With DFT-r2SCAN, we obtain for the (100) face of Mg₃In₂₈CrN₃₂ (P1) (spin-paired calculation) (remark: may be polar) a surface energy of 1.36 J/m2.

With RPBE, we obtain for the (100) face of IrSn₂Ge (P2₁/c) (slab: large) an adsorption energy of C by RPBE of 3.88 eV, an adsorption energy of CH3 by RPBE of 0.76 eV and an adsorption energy of C less that of CH3 by RPBE of 3.12 eV.